reaction HCOOH* → HCO* + OH* on Mo(110) precovered with 1.7 PhEt per nm², 1.75 nm² cell, PhEt: ethylbenzene by harmonic transition-state theory on r²SCAN+rVV10//rev-vdW-DF2 (remark: the same calculation in rev-vdW-DF2 missed its lab check on clean surfaces' barriers; the search may have missed a lower arrangement of the layer; any barrier to entering the layer is left out) → log₁₀ of the reaction probability per gas-surface collision at 300 °C, without blocking by the layer 0.0
bond cleavage in CH3CH(CH3)OH* yielding CH3CH(CH2)OH* and H* on the (0001) facet of Ru after preadsorption of 1.9 C5H4Et per nm², 1.59 nm² cell by harmonic transition-state theory on r²SCAN+rVV10//rev-vdW-DF2 (remark: the same calculation in rev-vdW-DF2 missed its lab check on clean surfaces' barriers; any barrier to entering the layer is left out; may be too fast, as any rise to the separated fragments isn't counted) → log₁₀ of the reaction probability per gas-surface collision at 300 °C, without blocking by the layer -2.9